Calculations on AuCuZr2Hf2 [Cmmm, No. 65] with DFT-r2SCAN yield a magnetic moment of 0.00 μ_B/atom. Calculations on Sc3O2S2 [R-3m, No. 166] with DFT-r2SCAN yield a magnetic moment of 0.00 μ_B/atom. Calculations on Ac2AsI2 [R-3m, No. 166] with DFT (LDA) yield a magnetic moment of 0.00 μ_B/atom. With DFT-r2SCAN, we obtain for PdSi6As2 [R-3m, No. 166] a magnetic moment of 0.00 μ_B/atom. With DFT-r2SCAN, we obtain for Sr6HoScB6O18 [R-3, No. 148] (remark: 4f moments left out) a magnetic moment of 0.00 μ_B/atom. Calculations on PON [Pca21] with DFT-r2SCAN yield a magnetic moment of 0.00 μ_B/atom. With DFT-r2SCAN, we obtain for Ta2LiAsTe2 [P6_3/mmc, No. 194] a magnetic moment of 0.00 μ_B/atom. Calculations on V2SiO4 [Imma, No. 74] with r2SCAN+U yield a magnetic moment of 0.00 μ_B/atom. With DFT-HSE06, we obtain for LuB3O6 [P63/mmc] a magnetic moment of 0.00 μ_B/atom. Calculations on Hf3ZnN [Cmcm] with DFT-r2SCAN yield a magnetic moment of 0.00 μ_B/atom. With DFT-r2SCAN, we obtain for HgBe4Te2Se2 [P3m1] a magnetic moment of 0.00 μ_B/atom. With DFT-PBEsol, we obtain for RuLiP [P4/nmm, No. 129] a magnetic moment of 0.00 μ_B/atom. Calculations on OsMo4Ta3Hf4 [P4/mmm, No. 123] with DFT-r2SCAN yield a magnetic moment of 0.00 μ_B/atom. Calculations on MgS2 [Pa-3, No. 205] with r2SCANh yield a magnetic moment of 0.00 μ_B/atom. Calculations on Zn2BaAs2 [P-3m1, No. 164] with DFT-r2SCAN yield a magnetic moment of 0.00 μ_B/atom. Calculations on AlBe2PN4 [Pmn2_1, No. 31] with DFT-HSE06 yield a magnetic moment of 0.00 μ_B/atom. Calculations on RhH3 [P4/nmm, No. 129] with DFT-r2SCAN yield a magnetic moment of 0.00 μ_B/atom. Calculations on HgLuF5 [C2/c, No. 15] with PBE0 yield a magnetic moment of 0.00 μ_B/atom. Calculations on beta-platinum(II) iodide with DFT-r2SCAN yield a magnetic moment of 0.00 μ_B/atom. Calculations on Hf3OS5 [P2_1/m, No. 11] with r2SCAN+rVV10 yield a magnetic moment of 0.00 μ_B/atom. With r2SCAN+rVV10, we obtain for dibarium nitride (Ba2N) [I4/mcm, No. 140] (remark: the magnetic order is undecided) a magnetic moment of 0.23 μ_B/atom. Calculations on Y3InBi4 [Pm-3m] with DFT-r2SCAN yield a magnetic moment of 0.00 μ_B/atom. Calculations on half-Heusler LuPtSb [F-43m] with r2SCAN+rVV10 yield a magnetic moment of 0.00 μ_B/atom. Calculations on BiSn5Rh6 [P2_1/m, No. 11] with DFT-r2SCAN yield a magnetic moment of 0.00 μ_B/atom.